P at the Cu(111)/TiN(111) coincidence interface with Ti-terminated TiN, most compressed Cu site substituted (one solute per 0.66 nm²), 4:3 commensurate cells, misorientation 30°, TiN strains -2.4% and -2.4%
functional: r²SCAN
remark: not checked against measurements; an idealized interface, with no sites tried inside the TiN
segregation energy ΔE_seg from a bulk Cu substitutional site (negative if bound): -0.07 eV

Br in the symmetric tilt Σ3(111)/[1-10] GB of fcc Cu, in the boundary plane on an Cu site, 1 solute per 0.66 nm²
functional: r²SCAN
remark: this method missed its lab check
segregation energy ΔE_seg from a bulk Cu substitutional site (negative if bound): 0.03 eV